Calculated properties

Task: estimate the rev-vdW-DF2 result for the reaction Zr(N(CH3)2)4* + H* → Zr(N(CH3)2)3* + HN(CH3)2* on Al-terminated D023-ZrAl3(110).
Answer: Zr-N distance in the transition state (breaking bond) 4.00 Å, N-H distance in the transition state (forming bond) 1.51 Å, magnitude of the transition state's imaginary frequency (rigid slab) 1222 cm-1, net Bader charge on the adsorbate in the transition state -1.28 e and zero-point correction to the forward barrier -0.08 eV